When Al substituting for Ti at the Σ5 (310)[001] symmetric tilt grain boundary in rock-salt TiN (substituting on the most compressed Ti site, one solute atom per 0.57 nm²) is calculated with r²SCAN (remark: not checked against measurements), the solute segregation energy, referenced to a substitutional site in bulk TiN (negative values favour segregation) is -0.04 eV.